Computed values

The band of the C-H stretch of CH bonded to two C and Hf (5 modes per cell) at the reacting site before the step O-H* + (O)2Hf(C5H5)(NMe2)* → (O)3Hf(C5H5)* + HNMe2 (earlier: HfCp(NMe2)3 binds at O-H and loses NMe2 as HNMe2, then the grafted group loses NMe2 as HNMe2 to another O-H) on amorphous SiO2 with a surface OH density of 4.1 nm⁻² (computational cell 1.5 nm² in area) was studied in r2SCAN+rVV10 (remark: one small patch, and a learned potential made the glass), where its mean bond distance of the stretching bonds equals 1.082 angstrom and its bond-projected interatomic force constant in Cartesian coordinates equals 33.6 eV/Å².
Within GGA-PBEsol, the band of the C-C stretch of CH2 bonded to C and Ru (mixed with the C-C stretch of CH3 bonded to C; the lower in wavenumber of 2 such; one mode per cell) at the reacting site after the step Ru(dmbd)(CO)3 → Ru(dmbd)(CO)2* + CO (dmbd = 2,3-dimethylbutadiene) on hydroxylated α-Al2O3(0001) surface with 15.3 bridging OH groups per nm² (computational cell 1.4 nm² in area) (remark: the product may have lower forms) is found to have a mean bond distance of the stretching bonds of 1.440 angstrom.
Within GGA-PBEsol, the band of the Si-H stretch of SiH bonded to three Si (2 modes per cell) beside the reacting site before the step Si2H6(g) → SiH3* + SiH3* (at two bonded surface atoms (bare Ge and bare Ge)) on (110)-oriented silicon with hydrogen surface termination outside the reaction site (computational cell 1.3 nm² in area) is found to have a mean bond distance of the stretching bonds of 1.510 angstrom.